Simulation summary

Compound & Symmetry & Method & Result \\
\hline
YMgPd6 & P4/mmm & DFT (PBEsol) & single-crystal elastic constant C33 184.4 GPa; single-crystal elastic constant C44 78.34 GPa; VRH Poisson's ratio 0.345; isotropic aggregate VP 4.682 km/s; polycrystalline transverse sound velocity 2.278 km/s; elastic Debye temperature θD 303.6 K \\
Hf4ZnCu & P4/mmm & DFT (PBEsol) & single-crystal elastic constant C33 154.8 GPa; single-crystal elastic constant C44 76.82 GPa; orientationally averaged unscreened plasma frequency 3.677 eV; bare in-plane plasma frequency ωp,ab 3.998 eV; c-axis Drude plasma frequency 2.933 eV; directionally averaged resistivity–mean free path product 13.87 10⁻¹⁶ Ω m² \\
ZrV2Ru3 & P4/mmm & DFT (PBEsol) & single-crystal elastic constant C33 319.5 GPa; single-crystal elastic constant C44 66.75 GPa; orientationally averaged unscreened plasma frequency 4.279 eV; bare in-plane plasma frequency ωp,ab 4.661 eV; c-axis Drude plasma frequency 3.388 eV; directionally averaged resistivity–mean free path product 9.775 10⁻¹⁶ Ω m² \\
Hf5Ag & P4/mmm & DFT (PBEsol) & single-crystal elastic constant C33 153.4 GPa; single-crystal elastic constant C44 74.98 GPa; VRH Poisson's ratio 0.298; isotropic aggregate VP 3.713 km/s; polycrystalline transverse sound velocity 1.992 km/s; elastic Debye temperature θD 241.4 K \\
La2ScAg3 & P4/mmm & HSEsol & single-crystal elastic constant C33 97.58 GPa; single-crystal elastic constant C44 28.86 GPa; VRH Poisson's ratio 0.343; isotropic aggregate VP 3.530 km/s; polycrystalline transverse sound velocity 1.726 km/s; elastic Debye temperature θD 199.3 K \\
CuInSnS4 & I-4 & DFT (PBEsol) & single-crystal elastic constant C33 55.14 GPa; single-crystal elastic constant C44 27.05 GPa; VRH Poisson's ratio 0.268; isotropic aggregate VP 3.706 km/s; polycrystalline transverse sound velocity 2.087 km/s; elastic Debye temperature θD 243.2 K \\
ZrVGa & I4/mmm & HSE06 hybrid DFT & single-crystal elastic constant C33 273.4 GPa; single-crystal elastic constant C44 102.0 GPa; VRH Poisson's ratio 0.284 \\
Ca2InIO6 & R3 & DFT (PBEsol) & single-crystal elastic constant C33 92.86 GPa; single-crystal elastic constant C44 29.74 GPa; VRH Poisson's ratio 0.329; isotropic aggregate VP 5.068 km/s; polycrystalline transverse sound velocity 2.561 km/s; elastic Debye temperature θD 345.1 K \\
IrNiGe4 & P4/mmm & DFT (PBEsol) & single-crystal elastic constant C33 181.4 GPa; single-crystal elastic constant C44 39.13 GPa; VRH Poisson's ratio 0.390; isotropic aggregate VP 4.444 km/s; polycrystalline transverse sound velocity 1.884 km/s; elastic Debye temperature θD 251.1 K \\
Sr2Zn2GeSn & P-6m2 & r2SCAN meta-GGA & single-crystal elastic constant C33 58.26 GPa; single-crystal elastic constant C44 31.54 GPa; VRH Poisson's ratio 0.204; isotropic aggregate VP 4.210 km/s; polycrystalline transverse sound velocity 2.568 km/s; elastic Debye temperature θD 283.5 K \\
Rb2NaIrCl6 & I4/m & DFT (PBEsol) & single-crystal elastic constant C33 36.26 GPa; single-crystal elastic constant C44 3.38 GPa; VRH Poisson's ratio 0.367; isotropic aggregate VP 2.942 km/s; polycrystalline transverse sound velocity 1.348 km/s; elastic Debye temperature θD 153.4 K \\
RbBaSb & P63/mmc & r2SCAN meta-GGA & single-crystal elastic constant C33 33.86 GPa; single-crystal elastic constant C44 12.32 GPa; VRH Poisson's ratio 0.313; isotropic aggregate VP 2.713 km/s; polycrystalline transverse sound velocity 1.416 km/s; elastic Debye temperature θD 136.0 K \\
KBaSb & P63/mmc & DFT (PBEsol) & single-crystal elastic constant C33 48.23 GPa; single-crystal elastic constant C44 16.38 GPa; VRH Poisson's ratio 0.257; isotropic aggregate VP 3.167 km/s; polycrystalline transverse sound velocity 1.810 km/s; elastic Debye temperature θD 179.1 K \\
MgTi4InN2 & P-6m2 & DFT (PBEsol) & single-crystal elastic constant C33 233.0 GPa; single-crystal elastic constant C44 79.24 GPa; VRH Poisson's ratio 0.226; isotropic aggregate VP 6.788 km/s; polycrystalline transverse sound velocity 4.038 km/s; elastic Debye temperature θD 549.4 K \\
Nb4GaSiN2 & P-6m2 & DFT (PBEsol) & single-crystal elastic constant C33 299.2 GPa; single-crystal elastic constant C44 157.8 GPa; VRH Poisson's ratio 0.303; isotropic aggregate VP 6.621 km/s; polycrystalline transverse sound velocity 3.517 km/s; elastic Debye temperature θD 489.2 K \\
sodium aluminum molybdate & P-3m1 & LC-ωPBE & single-crystal elastic constant C33 48.86 GPa; single-crystal elastic constant C44 27.75 GPa; VRH Poisson's ratio 0.236; isotropic aggregate VP 5.265 km/s; polycrystalline transverse sound velocity 3.094 km/s; elastic Debye temperature θD 423.2 K \\
TiAg2In4 & P4/mmm & DFT (PBEsol) & single-crystal elastic constant C33 123.0 GPa; single-crystal elastic constant C44 38.37 GPa; VRH Poisson's ratio 0.317; isotropic aggregate VP 3.924 km/s; polycrystalline transverse sound velocity 2.031 km/s; elastic Debye temperature θD 246.8 K \\
MgZr4Cu & P4/mmm & DFT (PBEsol) & single-crystal elastic constant C33 110.9 GPa; single-crystal elastic constant C44 56.22 GPa; orientationally averaged unscreened plasma frequency 2.917 eV; bare in-plane plasma frequency ωp,ab 3.196 eV; c-axis Drude plasma frequency 2.259 eV; directionally averaged resistivity–mean free path product 20.01 10⁻¹⁶ Ω m² \\
V4TiC4 & I4/m & DFT (PBEsol) & single-crystal elastic constant C33 573.0 GPa; single-crystal elastic constant C44 140.6 GPa; VRH Poisson's ratio 0.225; isotropic aggregate VP 9.152 km/s; polycrystalline transverse sound velocity 5.454 km/s; elastic Debye temperature θD 837.3 K \\
Sc3Sb2S & P-3m1 & DFT (PBEsol) & single-crystal elastic constant C33 127.8 GPa; single-crystal elastic constant C44 68.10 GPa; orientationally averaged unscreened plasma frequency 3.295 eV; bare in-plane plasma frequency ωp,ab 3.714 eV; c-axis Drude plasma frequency 2.230 eV; directionally averaged resistivity–mean free path product 23.49 10⁻¹⁶ Ω m² \\
ScHfN & P-6m2 & HSE06 hybrid DFT & single-crystal elastic constant C33 254.9 GPa; single-crystal elastic constant C44 57.83 GPa; VRH Poisson's ratio 0.231; isotropic aggregate VP 5.522 km/s; polycrystalline transverse sound velocity 3.266 km/s; elastic Debye temperature θD 432.4 K \\
Lu2ZrN3 & P-3m1 & DFT (PBEsol) & single-crystal elastic constant C33 416.5 GPa; single-crystal elastic constant C44 174.6 GPa; orientationally averaged unscreened plasma frequency 4.872 eV; bare in-plane plasma frequency ωp,ab 5.373 eV; c-axis Drude plasma frequency 3.671 eV; directionally averaged resistivity–mean free path product 17.24 10⁻¹⁶ Ω m² \\
TiMoSe3Te & P3m1 & rVV10 & single-crystal elastic constant C33 52.10 GPa; single-crystal elastic constant C44 8.47 GPa; VRH Poisson's ratio 0.291 \\
ZrNiZnAl & P-3m1 & HSE06 hybrid DFT & single-crystal elastic constant C33 213.6 GPa; single-crystal elastic constant C44 67.48 GPa; VRH Poisson's ratio 0.271; isotropic aggregate VP 5.771 km/s; polycrystalline transverse sound velocity 3.235 km/s; elastic Debye temperature θD 428.5 K \\
SrCa3Ag6In2 & R3m & DFT (PBEsol) & single-crystal elastic constant C33 98.14 GPa; single-crystal elastic constant C44 19.85 GPa; VRH Poisson's ratio 0.327; isotropic aggregate VP 3.689 km/s; polycrystalline transverse sound velocity 1.869 km/s; elastic Debye temperature θD 220.5 K \\
Pb5Mg2S5Se2 & R3m & DFT (PBEsol) & single-crystal elastic constant C33 96.74 GPa; single-crystal elastic constant C44 46.17 GPa; VRH Poisson's ratio 0.276; isotropic aggregate VP 3.889 km/s; polycrystalline transverse sound velocity 2.164 km/s; elastic Debye temperature θD 248.2 K \\
Rb2CaF4 & I4/mmm & DFT (PBEsol) & single-crystal elastic constant C33 73.88 GPa; single-crystal elastic constant C44 13.73 GPa; VRH Poisson's ratio 0.291; isotropic aggregate VP 4.289 km/s; polycrystalline transverse sound velocity 2.329 km/s; elastic Debye temperature θD 288.1 K \\
In3Al3P2Sb4 & P3m1 & HSE06 hybrid DFT & single-crystal elastic constant C33 120.4 GPa; single-crystal elastic constant C44 25.08 GPa; VRH Poisson's ratio 0.273; hardness (Vickers, empirical estimate) 4.571 GPa; isotropic aggregate VP 4.563 km/s; polycrystalline transverse sound velocity 2.549 km/s \\
BaGaSb & P3m1 & r2SCAN meta-GGA & single-crystal elastic constant C33 53.98 GPa; single-crystal elastic constant C44 31.46 GPa; VRH Poisson's ratio 0.261; isotropic aggregate VP 3.446 km/s; polycrystalline transverse sound velocity 1.961 km/s; elastic Debye temperature θD 203.5 K \\
V2Ru & P4/mmm & DFT (PBEsol) & single-crystal elastic constant C33 421.7 GPa; single-crystal elastic constant C44 76.87 GPa; VRH Poisson's ratio 0.335; isotropic aggregate VP 6.619 km/s; polycrystalline transverse sound velocity 3.294 km/s; elastic Debye temperature θD 468.3 K \\
NbWSSe3 & P3m1 & rVV10 & single-crystal elastic constant C33 58.95 GPa; single-crystal elastic constant C44 10.04 GPa; VRH Poisson's ratio 0.273 \\
Sr2CaBN3 & P4/mmm & DFT (PBEsol) & single-crystal elastic constant C33 105.2 GPa; single-crystal elastic constant C44 10.19 GPa; VRH Poisson's ratio 0.346 \\